Computed values

At the HSE06 level, Ta_Hf in hafnium disulfide in R-3m (remark: further charges may be stable) shows a transition level above valence band (+1/0) of 1.45 eV and a transition level below conduction band (+1/0) of 0.33 eV.
At the r²SCAN level, F_O–Zn_In in bixbyite indium oxide shows a transition level above valence band (+1/0) of 0.21 eV.
At the DD-RSH-CAM level, Cl_S in Cu10Te4S13 in Cm (Wyckoff position 4b at (0.37, 0.37, 0.52)) (remark: further charges may be stable) shows a transition level above valence band (0/-1) of 1.07 eV and a transition level below conduction band (0/-1) of 0.41 eV.
According to r2SCAN+rVV10 with HSE06 band edges, Al vacancy in CuHg2AlTe4 in Pmn21 (remark: further charges may be stable) has a transition level above valence band (+1/-1) of 0.14 eV, a transition level below conduction band (+1/-1) of 0.87 eV, a transition level above valence band (-1/-2) of 0.23 eV, a transition level below conduction band (-1/-2) of 0.78 eV, a transition level above valence band (-2/-3) of 0.46 eV and a transition level below conduction band (-2/-3) of 0.56 eV.
According to HSE06, Fe_Cu in WCu2O4 in P-1 (Wyckoff position 2i (0.22, 0.7, 0.4)) has a transition level above valence band (+1/0) of 1.54 eV and a transition level below conduction band (+1/0) of 0.80 eV.
At the HSE06 level, Al_Mg in magnesium orthotellurate in R3 (3a position with (x, y, z) = (0, 0, 0)) (remark: further charges may be stable) shows a transition level above valence band (+1/-1) of 4.38 eV and a transition level below conduction band (+1/-1) of 0.66 eV.
At the r2SCAN with HSE06 band edges level, Va_O in MoLa2O6 in I41/acd (16e site (0.24, 0, 0.25)) (remark: further charges may be stable) shows a transition level above valence band (+2/+1) of 2.84 eV and a transition level below conduction band (+2/+1) of 1.16 eV.
At the HSE06 level, La_Sr in Sr2TiO9P2 in Cc (4a position with (x, y, z) = (0, 0.38, 0.5)) (remark: further charges may be stable) shows a transition level above valence band (+1/0) of 3.64 eV and a transition level below conduction band (+1/0) of 0.89 eV.
According to HSE06, Si_C–F_i in 4H-silicon carbide has a transition level above valence band (+3/+1) of 0.61 eV, a transition level below conduction band (+3/+1) of 2.53 eV, a transition level above valence band (+1/-1) of 1.55 eV and a transition level below conduction band (+1/-1) of 1.59 eV.
At the r²SCAN level, Ag_Zn–N_O in wurtzite zinc oxide shows a transition level above valence band (+3/+2) of -0.45 eV, a transition level above valence band (+2/0) of -0.18 eV and a transition level above valence band (0/-1) of 0.66 eV.
According to HSE06, Va_Zn in ordered Mg0.75Zn0.25O in Cmmm (remark: further charges may be stable) has a transition level above valence band (+2/-1) of 0.52 eV, a transition level below conduction band (+2/-1) of 4.77 eV, a transition level above valence band (-1/-2) of 0.76 eV and a transition level below conduction band (-1/-2) of 4.53 eV.
According to r2SCAN with HSE06 band edges, La vacancy in H-type La2Si2O7 in P-1 (site 2i at 0.24 0.72 0.35) (remark: further charges may be stable) has a transition level above valence band (-2/-3) of 2.10 eV and a transition level below conduction band (-2/-3) of 4.74 eV.
According to r²SCAN, Pt on Si's site next to Sb on Si's site in diamond cubic Si in Fd-3m has a transition level above valence band (+1/0) of 0.41 eV and a transition level above valence band (0/-1) of 0.69 eV.
According to PBE0, Zn_Ga–Ga_i in β-gallium oxide in C2/m (remark: at or just beyond a band edge in HSE06) has a transition level above valence band (+2/0) of 4.69 eV and a transition level below conduction band (+2/0) of 0.21 eV.
At the HSE06 level, N on O's site in MgMoTeO6 in P21212 (site 4c at 0.23 0.17 0.21) (remark: further charges may be stable) shows a transition level above valence band (0/-1) of 1.35 eV and a transition level below conduction band (0/-1) of 2.84 eV.
According to r2SCAN with HSE06 band edges, Va_Ge in Y4GeO8 in Pnma has a transition level above valence band (-2/-3) of 2.34 eV, a transition level below conduction band (-2/-3) of 2.66 eV, a transition level above valence band (-3/-4) of 2.37 eV and a transition level below conduction band (-3/-4) of 2.63 eV.